First-principles data

[DFT (r2SCAN)] monoclinic ZnHg2CdS4 (space group Cm): average distance from S to its 4 nearest neighbors = 2.505 Å
[hybrid DFT (HSE06)] monoclinic Hg4Mg2SeS5 (space group Cm): average distance from S to its 4 nearest neighbors = 2.533 Å, average distance from Se to its 4 nearest neighbors = 2.614 Å
[DFT (r2SCAN)] triclinic AlInNa2SeS3 (space group P1): average distance from S to its 4 nearest neighbors = 2.573 Å
[DFT (r2SCAN)] monoclinic InHg2AgSeS3 (space group Cm): average distance from S to its 4 nearest neighbors = 2.546 Å, average distance from Se to its 4 nearest neighbors = 2.677 Å
[hybrid DFT (HSE06)] Mg2Hg4Se5S (space group Cm): average distance from S to its 4 nearest neighbors = 2.529 Å, average distance from Se to its 4 nearest neighbors = 2.642 Å
[DFT (PBEsol)] wurtz-kesterite ZnAg2SiS4: average distance from S to its 4 nearest neighbors = 2.369 Å
[DFT (r2SCAN)] triclinic CdCuAgGeSe3S (space group P1): average distance from S to its 4 nearest neighbors = 2.405 Å
[DFT (r2SCAN)] BeZn3SeTe2S (space group Pmm2): average distance from S to its 4 nearest neighbors = 2.371 Å
[DFT (r2SCAN)] Cu2TlAlSe2S2 (space group P1): average distance from S to its 4 nearest neighbors = 2.364 Å
[hybrid DFT (HSE06)] monoclinic ZnHg2MgTeS3 (space group Cm): average distance from S to its 4 nearest neighbors = 2.505 Å, average distance from Te to its 4 nearest neighbors = 2.733 Å
[DFT (r2SCAN)] monoclinic CdAg2GeSe2S2 (space group C2): average distance from S to its 4 nearest neighbors = 2.464 Å, average distance from Se to its 4 nearest neighbors = 2.598 Å
[DFT (r2SCAN)] Cu3TaSeS2Te (space group Cm): average distance from S to its 4 nearest neighbors = 2.335 Å, average distance from Se to its 4 nearest neighbors = 2.465 Å
[DFT (r2SCAN)] monoclinic CdAg2GeSeS3 (space group Cm): average distance from S to its 4 nearest neighbors = 2.469 Å, average distance from Se to its 4 nearest neighbors = 2.600 Å
[DFT (r2SCAN)] Mg2CrSO8 (space group Amm2): average distance from S to its 4 nearest neighbors = 1.480 Å
[hybrid DFT (HSE06)] monoclinic ZnCd5Te3SSe2 (space group Cm): average distance from S to its 4 nearest neighbors = 2.546 Å, average distance from Te to its 4 nearest neighbors = 2.796 Å
[DFT (r2SCAN)] monoclinic NbTaAu2Ag4Se3S5 (space group Pm): average distance from S to its 4 nearest neighbors = 2.479 Å, average distance from Se to its 4 nearest neighbors = 2.592 Å
[DFT (r2SCAN)] Y4SeS5 (space group P-1): average distance from S to its 4 nearest neighbors = 2.741 Å
[DFT (r2SCAN)] monoclinic GaCd2AgSe3S (space group Cm): average distance from S to its 4 nearest neighbors = 2.489 Å, average distance from Se to its 4 nearest neighbors = 2.598 Å
[DFT (r2SCAN)] triclinic WScMg2S5O (space group P1): average distance from S to its 4 nearest neighbors = 2.537 Å
[DFT (r2SCAN)] triclinic In2Hg2Cu2TeS5 (space group P1): average distance from S to its 4 nearest neighbors = 2.484 Å
[hybrid DFT (HSE06)] orthorhombic Zn2Cd3Se2S2Te (space group Imm2): average distance from S to its 4 nearest neighbors = 2.509 Å
[hybrid DFT (HSE06)] triclinic Ga2Ag2Mg2SeS5 (space group P1): average distance from S to its 4 nearest neighbors = 2.440 Å
[DFT (r2SCAN)] Cd3Hg3Se2S4 (space group Cm): average distance from S to its 4 nearest neighbors = 2.566 Å
[DFT (r2SCAN)] monoclinic Sc2TeS2 (space group Cc): average distance from S to its 4 nearest neighbors = 2.637 Å, average distance from Te to its 4 nearest neighbors = 2.856 Å
[DFT (r2SCAN)] Ag2HgGeTe2S2 (space group C2): average distance from S to its 4 nearest neighbors = 2.501 Å, average distance from Te to its 4 nearest neighbors = 2.765 Å
[DFT (r2SCAN)] monoclinic Zn2Mg2SO3 (space group Cm): average distance from S to its 4 nearest neighbors = 2.285 Å, average distance from O to its 4 nearest neighbors = 2.010 Å
[DFT (PBEsol)] Sn2SeS (space group Cm): average distance from S to its 4 nearest neighbors = 2.730 Å, average distance from Se to its 4 nearest neighbors = 2.824 Å
[hybrid DFT (HSE06)] monoclinic Zn3CdSeS2Te (space group Cm): average distance from S to its 4 nearest neighbors = 2.438 Å, average distance from Se to its 4 nearest neighbors = 2.528 Å
[DFT (r2SCAN)] PbHg2ZnTe2S2 (space group Pmm2): average distance from S to its 4 nearest neighbors = 2.651 Å
[hybrid DFT (HSE06)] monoclinic Cd6TeS4Se (space group Cm): average distance from S to its 4 nearest neighbors = 2.556 Å, average distance from Te to its 4 nearest neighbors = 2.814 Å
[hybrid DFT (HSE06)] MgZn2CdTeSSe2 (space group Pm): average distance from S to its 4 nearest neighbors = 2.484 Å, average distance from Te to its 4 nearest neighbors = 2.674 Å
[DFT (r2SCAN)] orthorhombic ThCa2TeS3 (space group Amm2): average distance from S to its 4 nearest neighbors = 2.860 Å